Computed values

With B3LYP-D4/C-PCM with no outer waters, we obtain for [Si(C₇H₄O₃)(OH)₃]⁻(aq) (trigonal bipyramidal, singlet, ligand bound by 1 carboxyl O and 1 phenolic O; ligand, in any protonation state: salicylate) a bond length from Si to the ligand's phenolic O of 1.704 Å, a Si–O(carboxyl) distance of 1.832 Å, a shortest Si–OH bond length of 1.677 Å and a longest Si–O(hydroxide) bond length of 1.737 Å.